Calculated properties

rev-vdW-DF2//r²SCAN+rVV10 run on bare Cu(111), reaction [C2H3O2]* + AlMe2(OiPr) → Me* + [C2H3O2]AlMe(OiPr)* (AlMe2(OiPr) = isopropoxodimethylaluminium) at a full inhibitor layer of acetic acid (bound by AcOH → C2H3O2* + ½ H2; 6.7 per nm²), 1.48 nm² cell (remark: not checked against measurements; a chelated product may be lower) finished: energy of the adsorbed products relative to the separated reactants = -1.79 eV
optB88-vdW//rev-vdW-DF2 run on CHC adsorbed on Rh(111) precovered with 6.0 O per nm², 1.01 nm² cell (remark: the same calculation in rev-vdW-DF2 missed its lab check on clean surfaces) finished: E_f (vs. CH4(g), H2(g)) = 3.37 eV, adsorption energy penalty vs. the clean surface (positive = weaker binding) = 0.80 eV
DD-r²SCAN run on quartz (SiO2) [P3_221], Fe_Si center, in its lowest form at each charge (remark: the supercell may bias an open shell's anisotropy; not checked against measurements) finished: P_min (q = -1, E_F at VBM), lowest principal value of the elastic dipole tensor P_ij (P > 0 for expansion) = 0.9 eV, elastic dipole P_mid (intermediate eigenvalue, positive for outward expansion of the crystal), charge -1, E_F = VBM = 2.2 eV, maximum eigenvalue of the elastic dipole tensor P_ij for q = -1 and E_F = E_VBM (positive = expansive) = 6.7 eV
PBEsol ΔSCF on r²SCAN geometries run on alpha-Al2O3 [R-3c], Li on Al's site, charge -2, atom: Al with 6 O at 1.88 to 1.94 Å, 2.7 Å from the defect (remark: such values missed their lab check, which had only other elements) finished: Al 2p core-level shift relative to the perfect crystal = -1.18 eV
HSE06+rVV10 on r²SCAN+rVV10 geometries run on one Sb atom on free-standing graphene with a four-atom hole (one C and its three neighbours) (remark: not checked against measurements; leaving the opening costs more) finished: activation energy for penetration of the sheet from the site where it lands = 1.70 eV
transition-state theory on rev-vdW-DF2//r²SCAN+rVV10 run on clean (100) surface of TiN, reaction RuCp2 → C10H9Ru* + H* (by C-H scission, with the H going to the surface's N; RuCp2 = bis(cyclopentadienyl)ruthenium) at a full inhibitor layer of butanethiol (bound by BuSH → C4H9S* + ½ H2; 5.6 per nm²), less one molecule per cell,, 1.78 nm² cell, gas at 10 Pa (remark: not checked against measurements; a higher saddle may lie on the way; an unconfirmed saddle; other bonds change too; the product can fall back, so it assumes a further step that takes 1 s; the reference layer relaxed to a lower form; with estimated vibrations) finished: common logarithm of the net per-site reaction rate in s⁻¹ at 150 °C, competition from other reactions ignored = -43.5, common logarithm of the net per-site reaction rate in s⁻¹ at 250 °C, competition from other reactions ignored = -37.5, common logarithm of the net per-site reaction rate in s⁻¹ at 350 °C, competition from other reactions ignored = -33.4
r²SCAN+rVV10 run on a regular Si-Si bond near the interface of SiO2 on Si(001) (model 3), 1.6 Å into the Si from interface 1, total charge 0, reaction: Si-Si + H2O → Si-OH + H-Si (remark: one path at one site in one model; may include a change elsewhere in the stack; not checked against measurements) finished: activation barrier in the forward direction = 2.95 eV, energy of the transition state relative to the final state = 3.21 eV, ΔE_rxn = -0.26 eV
hybrid DFT (HSE06) run on bixbyite Y2O3, Au_i center finished: shortest Au–O separation, defect charge +5 = 2.01 angstrom, shortest Au–O separation, defect charge +4 = 2.03 angstrom, shortest Au–O separation, defect charge +3 = 2.02 angstrom, shortest Au–O separation, defect charge +1 = 2.00 angstrom
HSE06 + Boltzmann transport with a constant relaxation time run on hexagonal AlPtHf [P-62c], r2SCAN structure (remark: the same calculation in r2SCAN missed its lab check on Hall coefficients for a constant mean free path; so anisotropic that a polycrystal's value can lie far from the mean) finished: ordinary low-field Hall coefficient R_H for B ∥ a at 295 K (negative for electrons) = 1.19 ×10⁻¹⁰ m³/C, ordinary Hall coefficient R_0 in the low-field limit (T = 295 K, H ∥ c, negative for electrons) = 61.7 ×10⁻¹⁰ m³/C, ordinary ⟨R_H⟩ (295 K, B → 0, orientation average) = 21.3 ×10⁻¹⁰ m³/C
r²SCAN-D4//PBE0-D3(BJ) run on gas-phase reaction [Zn(OMe)2]2 → 2 Zn(OMe)2 (remark: not checked against measurements) finished: ΔH_298K of dissociation = 162.2 kJ/mol
PBEsol ΔSCF on r²SCAN+rVV10 geometries run on bare monoclinic HfO2(001), Br atom (bonded to Hf of the surface; accepting an H bond from O) of reacted HBr (split into Br (on Hf) and H (on O)), coverage 0.95 per nm² (remark: not checked against measurements; the surface is metastable, as it has a lower form; other products may be lower) finished: Br 3d5/2 core-level shift (CLS) from the line of Br bound to H in gas-phase HBr = -2.61 eV
HSE06 ΔSCF on r²SCAN+rVV10 geometries run on pristine am-InGaZnO4 surface, surface In atom (bonded to 4 O, and to Cl of the adsorbate; 1.2 Å below the adsorbate-free surface's top heavy atom) beside intact adsorbed MoO2Cl2, coverage 0.86 per nm² (remark: its lab check passed, but had no case like this; one small patch, and a learned potential made the glass; partly dissociated, with a bond stretched by over 18%; at best metastable, as a reacted form is lower) finished: In 3d5/2 binding energy shift relative to the substrate peak = 0.43 eV
r²SCAN+rVV10 run on fivefold site on the (100) surface of ScF3, reaction Sc(OCH3)2* + F* → Sc vacancy + ScF(OCH3)2(g) at a top Sc atom (originally bonded to 5 F), 1.62 nm² cell (remark: not checked against measurements; the vacancy's form may be peculiar to r2SCAN+rVV10) finished: E_des of the etch product = 5.59 eV
optB88-vdW//rev-vdW-DF2 run on reaction Mo((CH3)3CN)2(N(CH3)2)2* → Mo((CH3)3CN)(N(CH3)2)2* + (CH3)3CN* on Mo(110) precovered with 24.0 B per nm², 1.75 nm² cell (remark: the same calculation in rev-vdW-DF2 missed its lab check on clean surfaces' barriers; the saddle has no imaginary mode on a rigid slab; the surface itself rearranges; the search may have missed a lower arrangement of the layer; DFT didn't follow the whole path) finished: E_TS relative to the gas-phase reactant = -3.02 eV, transition-state energy relative to that on the clean surface, both referenced to the gas phase = 1.22 eV
DFT (r2SCAN) run on non-crystalline In–Ga–Zn oxide with [In]:[Ga]:[Zn] = 2:3:1, Ga atom (bonded to 6 O; 3.35 Å from the defect) at interstitial H (charge -1; as H on metal; nearest metals In at 1.8 Å, In at 2.1 Å, Ga at 2.9 Å, In at 3.0 Å and Ga at 3.4 Å) (remark: not checked against measurements; a learned potential made the glass; usually not the lowest form at this charge; without the cell's charged background, about 0.2 eV higher per unit of positive charge; with the core hole its sign may differ) finished: initial-state contribution to the Ga 1s binding energy shift from the average over Ga atoms in the defect-free film = -0.33 eV, defect-induced initial-state shift in the Ga 1s binding energy of the same atom = -0.16 eV
RPBE//rev-vdW-DF2 run on cyclo[CH(SiH3)CHCHCHCH]* ⟶ cyclo[CH(SiH2)CHCHCHCH]* + H* on CoSi2(111) with Si termination (remark: DFT didn't follow the whole path; the reactant is unbound in this method, so this means little) finished: E_a from the adsorbed reactant = 0.75 eV